Computed values

rVV10+SOC gives In2Al4N3Sb3 (P3m1, trigonal) (at a pressure of 6 GPa) an atomic volume of 18.2 Å^3/atom. r2SCAN predicts that the tin carbide Sn7C (Cm, monoclinic) has an atomic volume of 29.7 Å^3/atom. GFN1-xTB (tight binding) predicts that ordered In0.5Ga0.5N (Cm, monoclinic) (uniaxially strained by +0.5% along [001]) has an atomic volume of 14.9 Å^3/atom. PBE+U gives Mn2Zr2O7 (Ima2) an atomic volume of 13.9 Å^3/atom. PET-MAD-S 1.6 (machine-learned potential) predicts that intermetallic CuTlAl (Fmmm, orthorhombic) (remark: doubtful: it relaxed to a cell whose proportions differ from the given one's by over 8%) has an atomic volume of 20.5 Å^3/atom. PET-MAD-S 1.6 (machine-learned potential) gives the titanium niobium aluminum carbide Ti3Nb3Al2C4 (P3m1, trigonal) (uniaxially strained by +1% along [11-20]) an atomic volume of 13.0 Å^3/atom. PET-OMat-S (machine-learned potential) predicts that intermetallic Fe6GaSn (P-6m2, hexagonal) has an atomic volume of 13.1 Å^3/atom. PBEsol predicts that the strontium titanium tin oxide Sr2TiSnO6 (P4/mmm, tetragonal) has an atomic volume of 12.6 Å^3/atom.